Simulation summary

DFT (LDA) gives InN6Sc4Y in Pm, no. 6 a mean electron mass of 0.24 electron masses. DFT-PBE gives MnPdPt2 in P4mm, no. 99 a density of states within about 0.2 eV of the Fermi level of 1.116 states/eV per atom, a spin polarisation near the Fermi level of 10.61 % and a largest spin moment on one atom of 3.814 μB. DFT-PBEsol predicts that NbH in I4/mmm (+1.5% biaxial strain in the (001) plane) has a density of states within about 0.2 eV of the Fermi level of 0.470 states/eV per atom, a mean Fermi velocity of 5.294 10⁵ m/s, an energy relative to the unstrained cell of 2.994 meV/atom and a mean in-plane stress, positive in tension of 3.919 GPa. DFT-PBEsol gives CaLi4MgSi2 in R3m, no. 160 (+2% biaxial strain parallel to (0001)) a volume of 17.7 Å³ per atom.